DFT results

- BP(110) contacted by PtAl2: DFT-r2SCAN interface energy per unit area 1.87 J m⁻²
- RhPb on N-terminated diamond(001): DFT-r2SCAN interface energy per unit area 3.98 J m⁻²
- F-terminated diamond(001) contacted by Hf: DFT-r2SCAN interface energy per unit area -2.17 J m⁻²
- AlGaSb2(001) contacted by ZrIr2: DFT-r2SCAN interface energy per unit area 0.73 J m⁻²
- CdZnTe2(001) contacted by TaAl3: DFT-r2SCAN interface energy per unit area 1.23 J m⁻²
- H-terminated diamond(001) contacted by ZrSi2: DFT-r2SCAN interface energy per unit area 1.90 J m⁻²
- In2AsP(001) contacted by Ni3Sn4: DFT-r2SCAN interface energy per unit area 0.79 J m⁻²
- Au3In on SiGe(110): DFT-r2SCAN interface energy per unit area 0.39 J m⁻²
- Si(001) contacted by Lu5Si3, with interfacial Ca: DFT-r2SCAN interface energy per unit area 0.74 J m⁻²
- 3C-SiC(110) contacted by ZrNi2Si2: DFT-r2SCAN interface energy per unit area 2.62 J m⁻²
- ZnO(000-1) contacted by VH2: DFT-r2SCAN interface energy per unit area -1.13 J m⁻²
- Si(001) contacted by ZrSi2, with interfacial Al: DFT-r2SCAN interface energy per unit area 0.99 J m⁻²
- ScGa on SiGe(110): DFT-r2SCAN interface energy per unit area -0.14 J m⁻²
- Si(001) contacted by GdB2: DFT-r2SCAN interface energy per unit area 0.85 J m⁻²
- GaP(001) contacted by MoSi2: DFT-r2SCAN interface energy per unit area 1.90 J m⁻²
- Hf5Ga3 on CdS(10-10): DFT-r2SCAN interface energy per unit area -0.68 J m⁻²
- AlGaN2(10-10) contacted by CaBi2: DFT-r2SCAN interface energy per unit area 0.50 J m⁻²
- GaP(001) contacted by ScIn3: DFT-r2SCAN interface energy per unit area 0.30 J m⁻²
- diamond(110) contacted by CoSi: DFT-r2SCAN interface energy per unit area 4.51 J m⁻²
- In2AsP(110) contacted by CuGa2: DFT-r2SCAN interface energy per unit area 0.61 J m⁻²
- GaN(0001) contacted by YC2: DFT-r2SCAN interface energy per unit area 0.51 J m⁻²
- Cd2SeTe(110) contacted by Ti2Ga3: DFT-r2SCAN interface energy per unit area 0.75 J m⁻²
- Mo3Os on Si(110): DFT-r2SCAN interface energy per unit area 0.67 J m⁻²
- SiGe(001) contacted by ScGa3: DFT-r2SCAN interface energy per unit area 0.61 J m⁻²